Task: estimate the hybrid DFT (HSE06) result for C_i near SiO$_{2}$/4H-SiC on the polar (0001) and (0001̄) faces (model 3) (SiO$_{2}$/4H-SiC(0001) Si-face interface 1, 4.8 Å into the amorphous SiO$_{2}$, neighbours 1 O, 1 Si at q = +2 and 1 O, 2 Si at q = -2) (remark: one site in one model; a lower electronic state wasn't relaxed; includes a wider rearrangement of the stack; the defect moves or rebonds away from this site; not converged with the cell's size; its depth differs with its charge; this method missed its lab check).
Answer: effective correlation energy U for defect charge q = -1 0.64 eV